First-principles data

At the PBEsol ΔSCF on r2SCAN+rVV10 geometries level, Si(100)-(2×1), with one Br on each dimer atom (remark: its lab check passed, but had no case like this) shows a BE(Si 2p3/2) relative to E_vac for interior atoms ~6 Å beneath the surface (single-line experimental calibration) of 104.76 eV.